| crystal | symmetry | system | functional | result |
|---|---|---|---|---|
| Ge5Si7 | P2 | Al substituting for Ge (site 1 of 3), 1 in 10 | GFN1-xTB (tight binding) | computed HOMO-LUMO energy gap ΔE_HL 0.000 eV |
| Ag-Cu-Zn compound Ag4CuZn5 | No. 123 | (110)-oriented surface, 6.3 Å slab | HISS | computed band gap E_g 0.00 eV |
| Cd2HgSeTe2(010) surface | No. 36 | 3.9 Å slab | PET-OMat-S (machine-learned potential) | surface energy 0.13 J m⁻² |
| cobalt selenide (Co5Se8) | No. 216 | (001)-oriented surface, 14.5 Å slab | DFT (LDA) | density of states N(E) averaged over approximately E_F ± 0.2 eV 0.683 states/eV per atom |
| calcium rhodium nitride (CaRhN) | No. 131 | substitutional Ir on the Rh site (Ir_Rh), 1 out of 8 | mBEEF | density of states N(E) averaged over approximately E_F ± 0.4 eV 0.378 states/eV per atom |
| Zr-Ti-Ag compound ZrTiAg | - | (101)-oriented slab, approximately 10 Å thick, with Au on the outermost Ag sites | optB88-vdW | net magnetic moment μ 0.11 Bohr magnetons per atom |
| sodium silver phosphide (Na2AgP) | No. 63 | substitutional K on the Na site (K_Na), 1 out of 16 | DFT (LDA) | computed max. energy gap near E_F 0.592 eV; computed HOMO-LUMO energy gap ΔE_HL 0.592 eV |
| Pt-Ni-Cu compound PtNiCu3 | No. 44 | (010)-oriented surface, 7.0 Å slab | DFT-PBEsol | surface energy 2.05 J m⁻² |
| SrH2PbO2Br2 | Cm | (010) surface, 8.1 Å film | TM | conduction band minimum below the vacuum level 2.19 eV |
| Ba-Pt-Ni compound Ba6PtNi | No. 163 | (10-10)-oriented surface, 13.2 Å slab | DFT-PBEsol | work function φ 2.39 eV |
| La-Sc-Ni-Sn compound LaScNi2Sn2 | No. 12 | neutral C at an interstitial site (C_i), supercell size: 24 atoms | rMS-RPBEl | density of states N(E) averaged over approximately E_F ± 0.4 eV 0.556 states/eV per atom |
| scandium copper silicide (ScCu6Si2) | No. 123 | substitutional Lu on the Sc site (Lu_Sc), 1 out of 4 | PET-OMat-S (machine-learned potential) | energy of substitution -0.18 eV |